Relaxed structures from a DFT study of an O vacancy near the interface of Al2O3 on As-terminated GaAs(001)

They can include metastable forms and reference structures, such as a clean host or a free molecule. Learned potentials proposed many of the starting structures, and made any amorphous part.

A periodic cell (Al56As56Ga48H4O77), relaxed in HSE06:
241
Lattice="11.3358 0 0 0 11.3358 0 -0.0883 -0.3394 31.3893" pbc="T T T"
As 9.634 3.462 0.019
As 3.643 3.515 0.249
As 1.123 6.509 0.255
As 7.564 7.322 0.297
As 0.879 0.393 0.374
H 0.057 5.455 0.509
As 10.353 10.023 0.554
As 4.871 10.151 0.74
As 6.571 0.576 0.922
Ga 8.595 5.284 1.376
Ga 11.174 2.529 1.609
Ga 5.393 2.682 1.744
Ga 2.719 5.268 1.679
Ga 0.055 8.059 1.8
Ga 5.913 8.169 1.869
Ga 2.767 11.016 1.883
Ga 8.592 10.934 2.077
As 7.09 3.975 2.99
As 4.247 6.736 3.04
As 1.331 3.849 3.144
As 9.85 6.677 3.111
As 1.451 9.481 3.244
As 4.138 1.167 3.274
As 9.953 1.165 3.284
As 7.153 9.535 3.446
Ga 5.662 5.326 4.492
Ga 8.422 2.573 4.571
Ga 11.282 5.294 4.555
Ga 2.881 8.07 4.616
Ga 0.013 10.972 4.629
Ga 2.723 2.541 4.681
Ga 8.56 8.04 4.715
Ga 5.615 11.038 4.659
As 7.061 1.121 6.025
As 9.863 3.926 6.029
As 4.236 3.952 5.995
As 1.403 6.683 6
As 7.036 6.681 6.045
As 4.224 9.562 6.037
As 1.382 1.055 6.079
As 9.945 9.549 6.053
Ga 5.629 2.526 7.435
Ga 0.026 8.127 7.444
Ga 5.652 8.155 7.45
Ga 8.486 10.993 7.43
Ga 11.274 2.481 7.452
Ga 2.818 5.319 7.461
Ga 8.46 5.305 7.482
Ga 2.814 10.975 7.483
As 4.241 1.089 8.861
As 9.88 1.064 8.885
As 1.383 3.889 8.862
As 7.041 3.898 8.893
As 9.903 6.742 8.855
As 4.225 6.756 8.877
As 1.401 9.542 8.885
As 7.071 9.577 8.86
Ga 2.809 2.484 10.294
Ga 8.459 2.482 10.308
Ga 5.645 5.349 10.297
Ga 11.296 5.31 10.279
Ga 2.812 8.151 10.324
Ga 8.489 8.152 10.284
Ga 11.298 10.949 10.288
Ga 5.669 11.02 10.283
As 1.389 1.032 11.676
As 4.225 3.94 11.699
As 9.838 3.945 11.71
As 1.381 6.703 11.714
As 7.087 6.737 11.727
As 4.239 9.61 11.688
As 9.865 9.558 11.734
As 7.085 1.063 11.752
Ga 11.247 2.447 13.012
Ga 5.688 2.568 13.101
Ga 11.255 8.08 13.114
Ga 5.686 8.22 13.074
Ga 2.831 11.004 13.144
Ga 2.795 5.308 13.167
Ga 8.448 5.328 13.247
Ga 8.488 10.976 13.22
As 1.344 3.77 14.443
As 4.259 1.191 14.482
As 4.292 6.811 14.491
As 1.371 9.494 14.462
As 9.948 1.092 14.551
As 7.034 9.539 14.626
As 7.036 3.886 14.689
As 9.901 6.728 14.68
Ga 11.213 5.032 15.928
Ga 2.822 8.167 15.906
Ga 0.104 10.976 15.915
Ga 5.658 11.136 15.909
Ga 2.794 2.494 15.983
Ga 5.488 5.313 16.02
Ga 8.533 2.43 16.1
Ga 8.535 8.225 16.142
As 1.931 6.052 16.999
As 3.671 10.215 17.126
As 9.544 10.18 17.152
As 1.855 0.615 17.396
As 3.698 4.343 17.425
As 10.11 3.59 17.538
As 7.043 6.685 17.511
As 7.027 1.028 17.563
H 5.935 2.117 17.742
H 1.48 6.323 18.418
Al 8.665 5.201 18.624
Al 10.016 9.854 19.424
Al 4.222 10.292 19.457
O 9.709 6.11 19.712
Al 6.353 7.42 19.714
O 10.859 8.337 19.955
O 5.056 8.777 19.976
O 5.288 0.3 20.094
O 8.381 10.153 20.119
O 8.144 4.352 20.204
O 2.205 7.485 20.243
O 2.574 10.28 20.199
Al 7.26 0.164 20.253
O 2.719 1.961 20.34
O 5.052 6.317 20.408
Al 1.156 9.055 20.408
O 0.056 10.645 20.437
Al 1.488 0.542 20.494
O 5.44 3.253 20.514
O 8.238 1.633 20.588
Al 4.428 1.781 20.662
O 0.265 1.935 20.694
O 0.332 4.618 20.67
Al 3.915 7.64 20.71
O 2.813 4.651 20.77
Al 1.544 5.891 20.786
O 7.698 7.762 20.8
Al 7.211 3.083 20.886
Al 9.551 7.433 20.925
Al 1.527 3.256 20.979
Al 9.862 4.769 20.951
Al 4.556 4.759 21.136
Al 9.966 1.672 21.33
Al 7.829 9.269 21.842
O 9.654 3.279 22.101
O 9.559 8.918 22.14
O 7.199 10.971 22.112
O 9.727 6.077 22.183
O 1.005 9.017 22.179
O 1.839 0.503 22.333
O 4.437 1.538 22.419
O 3.723 8.006 22.409
Al 10.901 10.113 22.392
O 10.107 0.391 22.517
O 1.369 6.343 22.51
O 6.964 2.866 22.67
O 4.78 4.856 22.819
O 1.531 3.4 22.915
Al 2.048 7.907 23.027
Al 3.489 0.114 23.075
O 6.603 8.678 23.176
Al 4.845 9.141 23.289
Al 8.545 3.07 23.462
Al 1.464 1.732 23.589
Al 5.51 2.316 23.569
Al 1.32 5.032 23.703
Al 7.595 0.188 23.753
Al 9.523 5.949 23.903
O 11.22 10.331 24.184
O 8.662 1.552 24.266
O 6.071 0.803 24.444
O 8.461 4.539 24.372
O 8.73 7.407 24.437
Al 10.093 0.413 24.549
O 2.834 1.022 24.515
Al 4.598 5.08 24.54
O 0.052 1.76 24.609
O 11.092 5.354 24.631
O 2.73 5.608 24.608
O 8.7 10.412 24.588
O 2.033 8.472 24.681
Al 6.642 7.739 24.782
O 4.971 3.319 24.867
O 4.868 8.345 24.899
O 6.258 6.002 25.045
Al 9.098 8.868 25.348
Al 0.764 9.51 25.399
Al 7.483 4.964 25.833
Al 3.442 9.005 25.842
Al 5.654 0.293 26.101
O 4.269 10.565 26.092
Al 2.887 0.515 26.222
O 7.541 8.53 26.255
O 10.719 8.743 26.29
Al 0.027 1.977 26.39
O 4.147 5.006 26.446
Al 2.733 6.009 26.379
O 1.927 10.309 26.391
O 10.339 0.517 26.508
Al 10.83 5.109 26.462
O 9.012 5.632 26.603
Al 4.758 3.376 26.672
O 4.519 1.521 26.831
O 1.753 1.859 26.812
O 6.56 3.849 26.929
O 7.05 0.029 26.995
O 10.648 3.457 26.95
O 1.131 5.613 26.962
O 3.178 7.655 26.967
Al 7.712 8.413 27.983
Al 11.124 8.681 28.104
Al 10.353 0.317 28.279
O 3.771 3.145 28.405
Al 8.85 5.655 28.383
O 7.437 6.741 28.478
Al 1.771 2.364 28.555
O 9.414 8.599 28.609
Al 6.977 0.139 28.705
O 11.244 1.77 28.711
Al 6.815 3.586 28.707
O 10.562 5.495 28.677
O 1.05 7.619 28.679
O 0.212 10.335 28.657
Al 4.477 1.41 28.75
Al 2.974 7.702 28.757
O 8.477 4.031 28.864
Al 1.056 5.738 28.891
O 5.169 -0.227 29.019
O 2.691 0.878 29.045
O 6.26 1.943 28.991
O 8.841 0.008 29.143
Al 10.584 3.536 29.058
O 1.098 3.893 29.132
O 2.922 5.895 29.059
O 7.131 9.532 29.242
O 4.855 7.794 29.288
O 5.669 4.869 29.379
O 2.959 9.426 29.367
Al 1.768 10.743 29.548
Al 3.916 4.486 29.611
Al 6.123 6.575 29.73
Al 4.769 9.549 29.738
Al 8.824 9.71 29.962
H 6.87 0.409 30.857

A periodic cell (Al112As112Ga96H8O155, charge +2), relaxed in HSE06:
483
Lattice="11.3358 11.3358 0 -11.3358 11.3358 0 -0.0883 -0.3394 31.3893" pbc="T T T"
As -7.71 14.833 0.204
As 3.649 14.856 0.24
As -1.837 3.431 0.299
As 1.185 6.531 0.301
As -3.789 7.376 0.278
As -1.814 14.717 0.272
As 1.15 17.829 0.302
As -3.773 18.685 0.323
As -10.472 11.759 0.389
As 0.88 11.756 0.381
H 0.108 5.481 0.533
As -0.993 10.029 0.554
H 0.084 16.779 0.572
As -1.002 21.362 0.563
As -6.49 10.145 0.714
As 4.871 10.163 0.723
As -4.765 11.904 0.892
As 6.58 11.929 0.92
Ga -2.788 5.376 1.497
Ga -2.773 16.663 1.488
Ga -0.155 2.521 1.744
Ga 2.764 5.26 1.686
Ga -0.14 13.843 1.739
Ga -5.946 14.004 1.713
Ga 5.4 14.038 1.74
Ga 2.758 16.599 1.702
Ga 0.068 8.1 1.808
Ga 0.057 19.412 1.81
Ga -5.439 8.196 1.869
Ga 5.904 8.2 1.883
Ga -8.571 11.028 1.879
Ga 2.776 11.039 1.877
Ga -2.746 10.94 2.072
Ga 8.59 10.943 2.088
As 4.262 6.741 3.049
As -4.289 15.313 3.017
As 7.055 15.341 3.035
As -1.462 6.728 3.143
As -1.469 18.041 3.147
As 4.258 18.084 3.055
As 1.369 3.872 3.171
As 1.364 15.204 3.18
As 1.453 20.831 3.25
As 1.466 9.506 3.251
As -7.199 12.515 3.267
As -1.398 12.471 3.341
As 4.145 12.524 3.272
As 9.938 12.479 3.349
As -4.185 9.548 3.445
As 7.153 9.55 3.459
Ga -5.685 16.67 4.524
Ga 5.645 16.68 4.537
Ga -0.041 5.314 4.571
Ga 2.887 8.083 4.614
Ga -2.927 13.919 4.586
Ga 8.409 13.932 4.593
Ga -0.042 16.643 4.582
Ga 2.885 19.422 4.622
Ga -2.778 8.072 4.733
Ga 0.019 10.962 4.659
Ga -5.721 11.053 4.653
Ga 5.615 11.059 4.658
Ga -8.6 13.876 4.701
Ga 2.737 13.878 4.705
Ga -2.776 19.399 4.736
Ga 0.018 22.297 4.663
As -1.467 3.946 6.032
As 1.41 6.706 6.004
As -7.108 9.579 6.039
As 4.227 9.579 6.032
As -4.283 12.466 6.035
As 7.053 12.474 6.037
As -7.106 15.298 6.016
As -1.473 15.272 6.032
As 4.228 15.3 6.022
As 1.411 18.039 6.012
As -4.294 6.703 6.057
As -1.392 9.559 6.079
As -9.951 12.4 6.093
As 1.385 12.401 6.088
As -4.296 18.03 6.053
As -1.393 20.892 6.083
Ga 5.654 8.176 7.444
Ga -2.85 11.012 7.439
Ga 8.482 11.014 7.438
Ga -5.703 13.876 7.445
Ga 5.63 13.878 7.449
Ga -0.06 2.5 7.455
Ga -2.868 5.324 7.486
Ga 2.815 5.339 7.469
Ga 0.027 8.137 7.454
Ga -5.679 8.177 7.456
Ga -8.514 10.99 7.488
Ga 2.819 10.988 7.48
Ga -0.058 13.831 7.453
Ga -2.869 16.655 7.485
Ga 2.816 16.672 7.479
Ga 0.028 19.471 7.46
As 1.38 3.912 8.866
As -1.429 6.757 8.861
As 4.224 6.783 8.871
As -4.26 9.594 8.868
As 1.4 9.563 8.879
As 7.066 9.594 8.86
As -7.092 12.441 8.867
As -1.449 12.416 8.885
As 4.237 12.439 8.863
As 9.878 12.423 8.885
As 1.381 15.239 8.869
As -4.287 15.251 8.893
As 7.049 15.254 8.893
As -1.432 18.088 8.863
As 4.232 18.111 8.882
As 1.405 20.896 8.887
Ga -0.04 5.332 10.282
Ga -2.84 8.169 10.287
Ga 2.81 8.18 10.31
Ga -5.658 11.042 10.282
Ga -0.032 10.967 10.285
Ga 5.661 11.034 10.277
Ga -8.521 13.848 10.283
Ga -2.864 13.836 10.299
Ga 2.809 13.834 10.293
Ga 8.457 13.837 10.307
Ga -5.684 16.715 10.276
Ga -0.038 16.659 10.281
Ga 5.656 16.703 10.295
Ga -2.851 19.504 10.275
Ga 2.818 19.507 10.318
Ga -0.038 22.307 10.274
As -1.501 3.969 11.707
As 1.382 6.74 11.701
As -4.238 6.752 11.728
As -7.09 9.631 11.682
As -1.461 9.576 11.734
As 4.222 9.637 11.685
As -9.944 12.395 11.659
As -4.234 12.419 11.741
As 1.392 12.383 11.678
As 7.072 12.417 11.739
As -7.103 15.314 11.68
As -1.491 15.294 11.709
As 4.237 15.289 11.69
As -4.253 18.095 11.721
As 1.392 18.056 11.701
As -1.475 20.918 11.716
Ga -0.086 2.471 12.987
Ga -0.081 13.8 13.011
Ga 2.807 5.359 13.132
Ga -0.071 8.104 13.117
Ga -5.638 8.244 13.06
Ga 5.668 8.243 13.052
Ga -8.494 11.043 13.109
Ga 5.68 13.909 13.1
Ga -5.616 13.954 13.056
Ga 2.812 16.663 13.142
Ga -0.078 19.439 13.074
Ga -2.888 5.339 13.249
Ga -2.833 10.997 13.209
Ga 2.829 11.031 13.152
Ga 8.468 10.99 13.188
Ga -2.884 16.682 13.22
As 1.347 3.828 14.396
As -7.05 12.58 14.425
As 1.376 15.124 14.418
As 1.379 20.863 14.42
As -7.029 6.83 14.469
As 4.283 6.844 14.493
As 1.369 9.526 14.479
As -1.382 12.443 14.55
As 9.921 12.458 14.506
As 4.243 12.556 14.505
As -4.294 9.565 14.613
As 7.002 9.569 14.598
As -1.424 18.083 14.634
As -1.427 6.74 14.674
As -4.285 15.246 14.677
As 7.031 15.223 14.683
Ga 0.014 22.283 15.827
Ga -0.109 5.047 15.917
Ga 2.824 8.207 15.918
Ga 0.093 10.994 15.935
Ga -5.638 11.215 15.856
Ga 5.639 11.156 15.92
Ga -8.456 13.974 15.873
Ga -0.092 16.402 15.864
Ga 2.816 19.518 15.851
Ga 2.783 13.869 16.012
Ga -5.824 16.688 15.991
Ga 5.478 16.652 15.999
Ga -2.8 8.233 16.119
Ga -2.781 13.796 16.089
Ga 8.522 13.765 16.092
Ga -2.826 19.559 16.051
As 1.94 6.075 17.007
As -7.648 10.292 17.035
As 1.928 17.443 16.965
As -1.825 10.202 17.144
As 9.453 10.196 17.063
As 3.661 10.255 17.169
As -9.45 12.027 17.152
As 3.719 4.394 17.419
As 1.844 11.974 17.429
As 3.675 15.743 17.441
As -1.188 3.551 17.507
As -4.26 6.63 17.456
As -1.152 14.945 17.478
As -4.251 18.022 17.474
As -4.297 12.395 17.573
As 7.025 12.365 17.588
H -5.396 13.479 17.754
H 5.941 13.454 17.813
H 1.473 6.291 18.433
H 1.476 17.762 18.36
Al -2.575 16.556 18.543
Al -2.643 5.166 18.563
Al 10.053 9.904 19.289
Al -6.962 10.34 19.319
Al -1.339 9.848 19.401
Al 4.215 10.388 19.505
O -1.571 6.069 19.631
Al -4.997 7.444 19.598
Al 6.357 7.49 19.625
Al -10.063 12.205 19.565
O -1.572 17.453 19.684
O -6.05 8.888 19.781
O 0.363 22.023 19.794
O -0.476 8.332 19.932
O 5.063 8.845 19.973
O -0.549 19.781 20.002
O -8.422 9.692 20.095
O -2.963 10.122 20.137
O 8.482 10.227 20.134
O -6.061 11.701 20.122
O 5.271 11.752 20.147
O -3.086 15.626 20.071
O -3.156 4.342 20.171
O 2.2 7.512 20.235
O 2.554 10.305 20.219
O 2.081 18.747 20.216
O 5.06 6.372 20.342
Al -4.124 11.429 20.309
Al 7.27 11.511 20.256
O -8.676 13.262 20.279
Al 1.171 20.425 20.28
O -6.4 6.554 20.394
Al 1.142 9.079 20.396
O 0.027 10.637 20.429
O 2.707 13.333 20.363
O -5.905 14.646 20.441
O 0.209 1.974 20.501
Al -7.572 8.069 20.463
Al 1.459 11.894 20.453
O 0.371 4.612 20.649
O 8.196 12.988 20.645
Al -6.953 13.151 20.649
O 5.438 14.771 20.62
O -3.635 7.671 20.708
Al 3.911 7.693 20.657
O 7.699 7.803 20.716
O -3.149 12.894 20.669
O 0.232 13.269 20.684
Al 4.426 13.266 20.684
Al -4.092 14.423 20.738
O 0.374 15.977 20.715
O 2.83 4.643 20.761
Al 1.563 5.898 20.761
Al -1.781 7.376 20.836
Al -1.433 4.723 20.871
Al 7.216 14.476 20.916
Al -1.44 16.08 20.915
Al 1.596 17.227 20.918
Al -1.798 18.765 20.877
Al 1.515 3.241 20.991
Al 4.559 4.824 21.001
Al 1.508 14.587 21.033
O 2.858 15.978 20.962
Al 4.571 16.321 21.159
Al -1.368 1.621 21.273
Al -1.383 12.948 21.349
Al -3.55 9.132 21.783
Al 7.842 9.241 21.83
O -1.61 3.237 22.053
O -1.575 6.025 22.101
O -1.827 8.816 22.091
O -4.308 10.751 22.103
O 7.199 10.913 22.121
O -1.647 14.567 22.099
O -1.659 17.384 22.141
O 0.987 20.465 22.073
O 0.992 9.012 22.184
O -1.82 20.141 22.215
O -7.606 8.152 22.266
O 10.273 11.589 22.297
O 1.774 11.913 22.323
O 3.763 7.82 22.396
Al -0.518 9.996 22.38
O -6.742 13.224 22.417
O 1.444 6.311 22.503
O -1.245 11.631 22.528
O 4.429 13.089 22.461
O -4.307 14.531 22.51
Al -0.512 21.285 22.526
O 1.468 17.749 22.629
O 7.004 14.316 22.714
O 4.784 4.831 22.791
O -8.916 11.696 22.755
O 4.929 16.872 22.841
O 1.554 3.331 22.874
O 1.42 14.745 22.946
Al -6.245 7.324 23.021
Al 2.075 7.905 22.998
O 4.236 10.308 23.043
Al 3.401 11.738 23.05
Al 2.07 19.411 22.952
O -4.665 8.136 23.195
O 6.697 8.522 23.176
Al -5.912 14.565 23.166
Al 4.96 8.822 23.286
Al -2.695 3.052 23.431
Al -2.811 14.392 23.42
Al 1.589 1.65 23.616
Al -7.392 12.044 23.563
Al 1.313 13.094 23.59
Al 5.582 13.716 23.635
Al 1.45 4.988 23.683
Al -1.623 5.883 23.817
Al -4.086 11.381 23.755
Al 7.576 11.484 23.751
Al 1.319 16.382 23.767
Al -1.811 17.272 23.862
O -2.984 12.797 24.11
O 8.748 12.805 24.112
O -0.444 9.984 24.273
O -5.78 11.612 24.336
O -0.23 21.512 24.266
O -2.659 4.49 24.394
O -2.262 7.392 24.412
Al -1.496 11.666 24.45
O -2.811 15.831 24.402
O -2.841 10.353 24.498
O 6.114 12.214 24.463
O 2.728 12.476 24.523
O -0.12 12.89 24.53
O -2.557 18.711 24.505
O 0.123 1.559 24.568
O -0.091 5.348 24.565
O 2.086 8.495 24.643
O 8.668 10.379 24.612
Al 10.08 11.658 24.644
O -0.255 16.747 24.592
O 2.066 19.903 24.642
Al 4.642 5.212 24.705
O 2.791 5.567 24.691
O -6.81 7.247 24.683
Al -4.046 7.498 24.773
Al 6.812 7.677 24.831
O -8.369 12.935 24.779
O 5.019 14.855 24.805
O 2.645 16.65 24.839
Al 4.644 16.691 24.767
O 4.941 8.183 24.934
O -6.183 14.753 24.857
O -4.981 17.289 25.076
O -4.731 5.938 25.171
Al -1.937 8.975 25.246
Al 0.786 9.454 25.424
Al -2.135 20.195 25.397
Al 0.867 20.938 25.484
Al -7.734 8.406 25.628
Al 3.498 8.937 25.803
Al -3.615 4.814 25.92
Al -3.761 16.221 25.884
O -6.842 9.783 25.985
O 4.235 10.537 26.006
Al -5.894 11.178 26.124
Al 5.611 11.604 26.076
O -3.509 8.478 26.192
Al 2.831 11.872 26.202
Al -0.081 2.003 26.293
Al -0.467 5.042 26.339
O 7.618 8.504 26.293
O -9.526 10.735 26.333
Al -0.12 13.188 26.296
Al -0.55 16.319 26.34
O -0.495 8.669 26.395
O 1.876 10.366 26.354
Al -8.68 12.226 26.369
O -0.538 20.11 26.373
O 4.228 5.005 26.507
O -1.144 11.734 26.491
O 10.257 11.875 26.536
O -0.901 3.432 26.573
Al 2.731 5.918 26.558
O -0.835 14.683 26.581
O 4.284 16.408 26.581
Al 2.654 17.084 26.613
O -2.185 5.661 26.686
O 4.474 12.854 26.747
Al -6.454 14.69 26.659
Al 4.843 14.732 26.66
O -2.28 16.926 26.7
O -6.939 12.527 26.834
O 1.586 13.129 26.829
O -4.396 11.263 26.898
O 6.676 15.078 26.936
O 1.54 2.122 26.978
O 1.078 5.518 27.045
O 3.142 7.635 26.969
O 7.003 11.326 26.972
O -4.692 15.122 26.967
O 2.979 18.822 26.964
O 0.979 16.794 27.089
Al -3.525 8.35 27.921
Al 7.711 8.348 28.019
Al -0.178 8.652 28.184
Al -0.25 20.011 28.183
Al -1.082 11.587 28.279
Al 10.243 11.67 28.319
O -7.28 14.433 28.301
O 3.936 14.497 28.351
Al -2.435 5.647 28.459
O -3.884 6.702 28.452
Al -2.488 16.895 28.476
O -3.894 18.012 28.513
Al -4.402 11.362 28.619
Al 1.467 13.573 28.578
O -1.886 8.529 28.676
O 0.206 10.339 28.683
Al 6.918 11.46 28.681
Al -6.873 12.67 28.714
Al 4.438 12.763 28.716
O -0.329 13.116 28.736
Al 6.835 14.881 28.744
Al 2.87 18.973 28.75
O -1.96 19.927 28.67
O 0.157 21.703 28.681
Al 1.407 2.28 28.752
O 1.07 7.567 28.751
Al 2.967 7.67 28.775
Al -4.515 14.81 28.756
O 0.967 18.894 28.753
O -0.368 1.851 28.859
O -2.834 4.007 28.949
O 2.923 5.794 28.918
O -0.806 5.452 29.012
Al 1.016 5.684 28.989
O -6.226 11.019 28.995
O 5.107 11.105 28.977
O -8.755 12.247 29.025
O 2.621 12.243 29.024
O -5.05 13.144 28.951
O 6.265 13.234 28.987
O -2.851 15.249 28.956
O -0.86 16.722 29.03
Al 0.945 16.977 28.989
O 2.843 17.115 28.956
O -2.578 11.239 29.132
O -4.239 9.427 29.15
O 7.03 9.468 29.242
O 8.741 11.291 29.163
O -6.58 7.711 29.285
O 4.821 7.726 29.319
O -8.456 9.38 29.348
O 0.994 15.114 29.268
O 1.004 3.856 29.355
O 2.967 9.41 29.355
O -5.61 16.153 29.428
O 5.708 16.192 29.395
Al -0.912 3.611 29.541
Al 3.972 4.415 29.531
Al -0.891 14.849 29.478
Al -9.607 10.723 29.558
Al 1.779 10.726 29.562
Al 3.948 15.789 29.575
Al -5.215 6.575 29.694
Al -6.645 9.47 29.71
Al 4.803 9.518 29.715
Al 6.127 6.532 29.769
Al -2.591 9.61 29.998
Al 8.724 9.67 30.022
H -4.486 11.742 30.827
H 6.866 11.763 30.852
